compound, case, method, remark, net number of Al atoms deposited per unit area per cycle at 200 °C [atoms/nm²], net number of Ru atoms deposited per unit area per cycle at 200 °C [atoms/nm²]
"thermal ALD of RuAl on Al-terminated RuAl(100) from RuO4, then AlH(CH3)2", "doses: 10 Pa for 2 s then 100 Pa for 10 s, with 5 s purges", a mean-field microkinetic model on r²SCAN+rVV10//rev-vdW-DF2 (worse than guessing on published processes), "this model missed its lab check; saturation is unsure, as dense layers rebuild the surface; no growth of RuAl, with solid Al2O3 favoured; that may be false, as this functional puts deposition too far uphill", 0.00, 0.00